Calculated properties

crystal, space group, system, functional, remark, result
orthorhombic Au5Ag6Zn, "Immm, no. 71", "(001) slab, film 6.0 angstroms in thickness", r²SCAN+D4, doubtful, density of states within about 0.2 eV of the Fermi level 0.306 states/eV per atom
cubic V2MoCo, "Fm-3m, no. 225", "neutral Mo-site vacancy, 32-atom simulation cell", r²SCAN+rVV10, -, density of states within about 0.4 eV of the Fermi level 0.814 states/eV per atom; spin polarisation near the Fermi level 40.42 %; net spin moment of the cell 8.348 μB; largest spin moment on one atom 1.485 μB
orthorhombic ZrRhIn, "Amm2, no. 38", -, r2SCAN meta-GGA, -, volume 18.7 Å³ per atom
hexagonal TiCo6Si6, "P6/mmm, no. 191", -, HSE03, -, computed band gap 0.00 eV
tetragonal Ba2BiNbO6, "I4/m, no. 87", "neutral Nb-on-Bi antisite defect, 40-atom simulation cell", optB86b-vdW, "doubtful: the moment doesn't fit the electron count, so bands are partly filled on this k-mesh", net spin moment of the cell 1.778 μB; largest spin moment on one atom 0.815 μB
monoclinic iridium, "C2/m, no. 12", -, r2SCAN meta-GGA, -, density of states within about 0.4 eV of the Fermi level 1.000 states/eV per atom
Ba5Al5Si, P-6m2, "La substituting for Ba (5-fold site), 1 in 15", SG4, doubtful: it includes the strain energy of another functional's geometry, substitution energy -0.50 eV
AuBi, -, "slab model of the (10-10) surface, around 12 angstroms thick, outermost bismuth swapped out for tin", r2SCAN meta-GGA, -, density of states within about 0.2 eV of the Fermi level 0.341 states/eV per atom
orthorhombic Hf6Zr2CN7, "Pmmm, no. 47", "substitutional O on the N site (site 5 of 5), on 1 of 14 sublattice sites", DFT (PBEsol), -, density of states within about 0.4 eV of the Fermi level 0.293 states/eV per atom
Mg4Au3Ga, P4/mmm, "Zn substituting for Ga, 1 in 4", HSE06 hybrid DFT, doubtful: it includes the strain energy of another functional's geometry, substitution energy -0.05 eV
rhombohedral ScHf2Rh4Zn, "R-3m, no. 166", -, r2SCAN meta-GGA, -, density of states within about 0.2 eV of the Fermi level 0.564 states/eV per atom
Pb3CdSSe3, Imm2, "sheet, 1 layer", HLE17, doubtful, electron affinity 3.99 eV
monoclinic PbCO2Cl, "C2/m, no. 12", "substitutional P on the C site, on 1 of 8 sublattice sites", DFT (PBEsol), doubtful: the cell's symmetry or starting geometry may have kept it from a lower structure, largest spin moment on one atom 0.079 μB
rhombohedral P4N3Cl11, "R3, no. 146", "substitutional As on the N site, on 1 of 6 sublattice sites", BEEF-vdW, -, computed widest gap near the Fermi level 2.260 eV; computed gap between filled and empty levels 2.260 eV
tetragonal Hf2MoPd, "P4/mmm, no. 123", "(110) slab, film 4.7 angstroms in thickness", vdW-DF-cx, -, density of states within about 0.2 eV of the Fermi level 1.136 states/eV per atom
HfZr5In6, Immm, "(001) surface, 19.8 Å film", r²SCAN+SOC, -, work function 3.90 eV
Fe3As, P63/mmc, -, r²SCAN+rVV10, -, density of states within about 0.2 eV of the Fermi level 0.484 states/eV per atom; spin polarisation near the Fermi level -32.31 %; largest spin moment on one atom 2.805 μB
rhombohedral CaCu2Si, "R-3m, no. 166", "(10-10) slab, film 5.9 angstroms in thickness", DFT (PBEsol), -, work function 3.84 eV
monoclinic MgSn4ZnO6, "Cm, no. 8", "isolated sheet, 1 layer thick", HSE06+D3, doubtful, ionization potential 5.60 eV
MnFe3Co2, Cmmm, "(010) surface, 11.9 Å film", PBEsol+DMFT, -, largest lasting moment of a d shell in the paramagnet 2.659 μB; largest instantaneous moment of a d shell 3.075 μB
triclinic SnSi6CGe6, "P1, no. 1", "neutral Ge-site vacancy (site 6 of 6), 28-site supercell, all Δμ = 0 relative to the elemental phases", HSE06 hybrid DFT, doubtful: it includes the strain energy of another functional's geometry, formation energy 1.82 eV
tetragonal Sc2MoO6, "P42/mnm, no. 136", "neutral Sc-site vacancy, 36-atom simulation cell", DFT (PBEsol), -, net spin moment of the cell 1.004 μB; largest spin moment on one atom 0.834 μB
orthorhombic Mn2FePt4Ni4, "Immm, no. 71", -, r2SCAN meta-GGA, -, formation energy -0.29 eV per atom
orthorhombic Ag2ZnF5, "Cmcm, no. 63", -, r2SCAN meta-GGA, -, density of states within about 0.4 eV of the Fermi level 0.460 states/eV per atom